DFT results

isolated Ag adatom on Mo(211)
functional: r2SCAN+rVV10
remark: this method missed its lab check on metal adatoms; the slab's magnetism may be an artefact
adsorption energy from the free atom (negative if bound): -3.387 eV

clean anatase TiO₂(101), F atom (bonded to Ti of the surface; F-surface Ti 1.77 Å) of reacted XeF2 (split into Xe (with no bond to the surface) and 2 × F (on Ti)), coverage 0.86 per nm²
functional: r2SCAN ΔSCF on r2SCAN+rVV10 geometries
remark: its lab check passed, but had no case like this; other products may be lower
core-level F 1s binding energy (from the vacuum level of the adsorbate-free surface, calibrated to one measured line): 689.29 eV